Computed values

Formula & Space group & System & Theory & Remark & Formation energy [eV] \\
\hline
rhombohedral Y$_8$SiSe$_3$S$_4$ & R$\bar{3}$m, no. 166 & neutral vacancy on the sulfur sublattice (V$_{\mathrm{S}}$) (site 1 of 2), 32-atom supercell, elemental reference states & hybrid DFT (HSE06) & doubtful: it includes the strain energy of another functional's geometry & 4.32 \\
trigonal La$_4$Au$_2$Ag$_3$ & P$\bar{3}$m1, no. 164 & neutral gold antisite on the lanthanum site (Au$_{\mathrm{La}}$) (7-fold site), 36-atom supercell, elemental reference states & SevenNet-0 (machine-learned potential) & - & -0.22 \\